First-principles data

hexagonal Zr₃Cu₄Si₂ [P6̄2m, no. 189] by r²SCAN => reflection dip wavelength λ_dip 560 nm, reflectance at the local minimum of the reflection spectrum 51 %
Ni2AuSn [Pmmn] by r²SCAN => mean Bader charge on nickel atoms 0.01 e, mean Bader charge on gold atoms -0.62 e, mean Bader charge on tin atoms 0.61 e
monoclinic Na₂ZnNiF₆ [P2₁/c, no. 14] by HSE06 => theoretical Eg (direct) 6.23 eV
monoclinic Cu₂Au₂Zn₇ [C2/m, no. 12] by r²SCAN => elastic stiffness C44 42.3 GPa, elastic stiffness C55 57.1 GPa, elastic stiffness C66 55.5 GPa, elastic stiffness C15 -2.2 GPa, elastic stiffness C25 2.3 GPa, elastic stiffness C35 -2.8 GPa